Computed values

When NHN adsorbed on Ru(0001) is calculated with optB88-vdW//rev-vdW-DF2 (remark: the same calculation in rev-vdW-DF2 missed its lab check), the reaction energy of formation from gaseous NH3 and gaseous H2 is 1.10 eV.

When an anatase TiO2 supercell of 16 formula units containing 2 N substituted for O and 1 O vacancy (lowest arrangement found, stress-free, space group Pm, the ideal anatase cell's axes a ≤ b, single domain at 0 K and fixed strain) is calculated with DFT (PBEsol) (remark: the same calculation in r2SCAN+rVV10 missed its lab check), the secant permittivity along b between ±1 MV/cm is 57.7, the induced dipole moment per unit volume along b at 1 MV/cm (dielectrically stiffer sense) is 5.01 μC cm⁻², the b-axis energy storage density (ESD) at 1 MV/cm in the stiffer sense is 2.49 J/cm³, the ΔPb from 0 to 1 MV/cm (E ∥ b, softer sense) is 5.02 μC cm⁻² and the energy storage density at 1 MV/cm along b, in the softer direction is 2.50 J/cm³.